Computed values

Q: What does r2SCAN+D4 give for MoS$_8$ (P$\bar{1}$, #2)?
A: The bulk modulus is 22 GPa.

Q: What does PBEsol give for MgHfAs$_2$ (R$\bar{3}$m, #166)?
A: The bulk modulus is 85 GPa.

Q: What does r2SCAN give for Eu$_3$Sc$_4$O$_9$ (R3, #146)?
A: The bulk modulus is 138 GPa.

Task: estimate the PBEsol result for RaPdSi (P2$_1$3, #198).
Answer: bulk modulus 67 GPa